Calculated properties

We ran r²SCAN on Hg substituting for Ga (9-fold site) in YPd6Ga4 in P-6m2 (1 in 12) and found that its cell length a is 7.346 Å, its lattice constant c is 3.887 Å, its average of the 9 shortest interatomic distances from the doping site is 2.723 Å and its change in average atomic volume is 1.956 %.
When cadmium substituting for germanium in GeS$_2$ in P4$_2$/nmc (1/8 substitution) is calculated with r2SCAN+D3(BJ), the cell length a is 3.480 Å, the lattice constant c is 11.15 Å, the average of the 4 shortest interatomic distances from the doping site is 2.453 Å and the change in average atomic volume is 1.965 %.
We ran r2SCAN+rVV10 on InCaCl$_3$ in Cmcm and found that its cell length a is 4.033 Å, its lattice constant b is 13.26 Å and its lattice constant c is 10.33 Å.
We ran GGA-PBEsol on a (11$\bar{2}$0)-cut slab of AlCu$_2$Ca (≈10-Å-thick layer) and found that its cell length a is 5.661 Å, its lattice constant b is 7.029 Å, its average nearest-neighbor distance is 2.548 Å and its geometric thickness (center to center of the outermost atoms) is 8.396 Å.
We ran r²SCAN on Ag$_3$Mg$_4$ in I4/mmm and found that its cell length a is 3.333 Å, its lattice constant c is 23.45 Å, its density is 5.363 g/cm³, its average nearest-neighbor distance is 2.844 Å and its shortest interatomic distance is 2.828 Å.
When Zr substituting for Hf (3-fold site) in Hf8CN4 in R-3m (1 in 32) is calculated with r²SCAN, the cell length a is 6.419 Å, the lattice constant c is 15.78 Å, the average of the 3 shortest interatomic distances from the doping site is 2.283 Å and the change in average atomic volume is 0.145 %.
We ran r2SCAN+D3(BJ) on TaZrHf$_2$Se$_8$ in Pm and found that its cell length a is 6.199 Å, its lattice constant b is 3.679 Å, its lattice constant c is 12.78 Å, its density is 7.187 g/cm³, its average nearest-neighbor distance is 2.632 Å and its conventional-cell β is 90.06 deg.
We ran r²SCAN on gallium substituting for boron in CoFe$_4$B$_2$Si in Fmmm (1/8 substitution) and found that its cell length a is 8.071 Å, its lattice constant b is 7.894 Å, its lattice constant c is 10.09 Å, its average of the 9 shortest interatomic distances from the doping site is 2.342 Å and its change in average atomic volume is 3.636 %.
When iridium substituting for gallium in Heusler GaMnCo$_2$ in Fm$\bar{3}$m (1/8 substitution) is calculated with r²SCAN, the cell length a is 5.716 Å, the average of the 8 shortest interatomic distances from the doping site is 2.461 Å and the change in average atomic volume is 2.041 %.
When S substituting for Cl in ThSe2Cl2 in C2/m (1 in 12) is calculated with r2SCAN+D3(BJ), the cell length a is 6.941 Å, the lattice constant b is 13.51 Å, the lattice constant c is 6.828 Å, the average of the 2 shortest interatomic distances from the doping site is 2.638 Å and the change in average atomic volume is -0.618 %.
We ran r²SCAN on Rh substituting for Ni in 2H-BaNiO3 in P63/mmc (1 in 6) and found that its cell length a is 5.665 Å, its lattice constant c is 4.836 Å, its average of the 6 shortest interatomic distances from the doping site is 1.990 Å and its change in average atomic volume is 1.746 %.
We ran r²SCAN on sulfur substituting for selenium in Ba$_2$SeTe in Pmmn (1/8 substitution) and found that its cell length a is 4.815 Å, its lattice constant b is 6.872 Å, its lattice constant c is 9.698 Å, its average of the 6 shortest interatomic distances from the doping site is 3.317 Å and its change in average atomic volume is -0.560 %.